Formula & Symmetry & Case & Method & Remark & Result \\
\hline
reaction Ru(CH3)Cp(CO)2* → Ru(cyclo[CCHCHCHCH])(CH3)(CO)2* + H* on Ru(0001) precovered with 1.9 (Cp) per nm² & - & periodic surface cell of 1.59 square nanometres & r²SCAN+rVV10//rev-vdW-DF2 & the same calculation in rev-vdW-DF2 missed its lab check on clean surfaces' barriers & activation barrier from the adsorbed reactant 0.28 eV; energy of the transition state relative to the gas-phase reactant -3.09 eV \\
bare (001) surface of monoclinic HfO2 & - & surface Hf atom (bonded to 4 O, and to 2 Cl of the adsorbate; 0.8 Å below the adsorbate-free surface's top heavy atom) beside intact adsorbed BCl3, surface coverage 0.95 nm⁻² & PBEsol ΔSCF on r²SCAN+rVV10 geometries & its lab check passed, but had no case like this; the surface is metastable, as it has a lower form; its calibration, in a metal, may not carry over; at best metastable, as a reacted form is lower; a bond of the surface opens; less sure for a transition metal in a compound & core-level Hf 4f7/2 binding energy (from the vacuum level of the adsorbate-free surface, calibrated to one measured line) 22.06 eV \\
inward diffusion of F at the Si-terminated IrSi(011) surface & - & axes b < a < c, 1.3 F atoms/nm², from its most stable site up to 2.15 Å deep to that 2.15 to 4.3 Å deep & BEEF-vdW on rescaled rev-vdW-DF2 geometries & not checked against measurements; a host atom moved far off its site; a whole plane shifted sideways, so it may depend on the slab's size & overall barrier (without zero-point energy) 0.96 eV \\
reaction Co(iPr-amd)2* → Co(CH3CH(CH3)NC(CH2)NCH(CH3)CH3)(iPr-amd)* + H* on Si-terminated CoSi2(111) precovered with 6.1 H per nm² & - & 1.49 nm² cell, iPr-amd: N,N'-diisopropylacetamidinate & optB88-vdW//rev-vdW-DF2 & the same calculation in rev-vdW-DF2 missed its lab check on clean surfaces' barriers & activation barrier from the adsorbed reactant 0.92 eV \\
NHN on the (100) surface of rhodium & - & - & rev-vdW-DF2 & - & net Bader charge on the adsorbate -0.62 e; work function change on adsorption (one adsorbate per 1.16 nm²) -0.28 eV; highest harmonic wavenumber of the adsorbate 3303 cm-1 \\
Na on Hf's site in amorphous Hf41Si11N48 & - & mean over sites & PBEsol on r²SCAN geometries & not checked against measurements; a learned potential made the glass & substitution energy (against bulk Na and bulk Hf) 2.39 eV \\
α-quartz SiO2 & P3221 & C on Si's site next to interstitial K, in its lowest form at each charge & DD-r²SCAN & the supercell may bias an open shell's anisotropy; not checked against measurements & slope of the formation energy with tensile biaxial strain in the (001) plane (charge 0) -177 meV/%; slope of the formation energy with tensile strain under uniaxial stress along [100] (charge 0, minimum over orientations) -92 meV/%; slope of the formation energy with tensile strain under uniaxial stress along [100] (charge 0, maximum over orientations) -65 meV/% \\
hafnium zirconate & Pc & La_Zr–Ti_Hf complex, polar orthorhombic phase, Hf and Zr in alternate (001) planes, charge -2, spin 1/2, about C1 symmetry, nucleus: Zr with 7 O at 2.05 to 2.26 Å, 3.47 Å from the atom with the most spin & DFT-HSE06 & - & net spin on the atom (in its Voronoi cell) 0.000 electrons \\